When Sn_Sb (site 3 of 6) in monoclinic Ga7AsSb6 (space group Cm) (1/18 substitution) is calculated with r2SCAN+rVV10 (remark: doubtful), the electronic density of states near the Fermi level (within about 0.4 eV) is 0.086 states/eV per atom.
When Ge_C (q = 0) (site 3 of 4) in monoclinic ordered SnSi1.5Ge0.5C2 (space group Cm) (periodic cell with 30 atoms) is calculated with AM05, the electronic density of states near the Fermi level (within about 0.4 eV) is 0.100 states/eV per atom.
When P substituting for S (next to 3 V) in WVS2Se2 (space group P3m1) (12.5% P) is calculated with r2SCAN+D3(BJ), the electronic density of states near the Fermi level (within about 0.4 eV) is 0.167 states/eV per atom, the spin polarisation near the Fermi level is 19.03 %, the total magnetization of the cell is 3.188 μ_B and the maximum spin magnetic moment on a single atom is 1.097 μ_B.
When Pb_As (next to 3 Fe and 1 Zn) in orthorhombic Na4Fe3ZnAs4 (space group Pmm2) (doped with 12.5% lead) is calculated with DFT-PBEsol, the electronic density of states near the Fermi level (within about 0.4 eV) is 0.598 states/eV per atom, the spin polarisation near the Fermi level is -35.13 %, the total magnetization of the cell is 16.93 μ_B and the maximum spin magnetic moment on a single atom is 2.762 μ_B.
When tetragonal SrMgInAg (space group I4/mmm) is calculated with DFT-PBEsol, the electronic density of states near the Fermi level (within about 0.4 eV) is 0.485 states/eV per atom.
When Fe_Al (site 1 of 3) in rhombohedral ZnAl6 (space group R-3m) (1/24 substitution) is calculated with DFT-PBE, the electronic density of states near the Fermi level (within about 0.4 eV) is 0.421 states/eV per atom, the spin polarisation near the Fermi level is -9.49 %, the total magnetization of the cell is 1.656 μ_B and the maximum spin magnetic moment on a single atom is 1.779 μ_B.
We ran DFT-PBE on Ga_Si (3-fold site) in trigonal Si2CGe (space group P3m1) (1/18 substitution) and found that its electronic density of states near the Fermi level (within about 0.4 eV) is 0.167 states/eV per atom.
When P_S (site 3 of 4) in monoclinic ordered W0.25Mo0.75STe (space group Pm) (doped with 12.5% phosphorus) is calculated with optB88-vdW (remark: doubtful: the average over energy may be far from the value at the Fermi level itself, and can even change the other way), the electronic density of states near the Fermi level (within about 0.4 eV) is 0.378 states/eV per atom.
We ran DFT-PBEsol on Pt_Co in hcp cobalt metal (space group P6_3/mmc) (1/36 substitution) and found that its electronic density of states near the Fermi level (within about 0.4 eV) is 0.953 states/eV per atom, its spin polarisation near the Fermi level is -50.02 %, its total magnetization of the cell is 56.69 μ_B and its maximum spin magnetic moment on a single atom is 1.687 μ_B.
We ran DFT-PBEsol on Cl_P in ThCr2Si2-type LaCo2P2 (space group I4/mmm) (doped with 25% chlorine) and found that its electronic density of states near the Fermi level (within about 0.4 eV) is 0.822 states/eV per atom.
When Si_W in orthorhombic HfWO4 (space group Cmmm) (1/4 substitution) is calculated with DFT-PBEsol, the electronic density of states near the Fermi level (within about 0.4 eV) is 0.505 states/eV per atom.
We ran DFT-PBEsol on hexagonal TaNb2N3 (space group P-6m2) and found that its electronic density of states near the Fermi level (within about 0.4 eV) is 0.110 states/eV per atom.